Calculated properties

1. W2MoSe3STe2 (space group P1, No. 1), Cm order with 17% unlike pairs: DFT-LDA (remark: doubtful: it includes the strain energy of another functional's geometry) energy relative to the Cm order with 42% unlike pairs -9.371 meV/atom
2. Ga5NPAs3 (space group P1, No. 1), Cm order with 37% unlike pairs: r²SCAN energy relative to the Cm order with 42% unlike pairs 4.214 meV/atom
3. Ga2AlB2As5 (space group P1, No. 1): GGA-PBEsol energy relative to the Cm order with 42% unlike pairs -2.563 meV/atom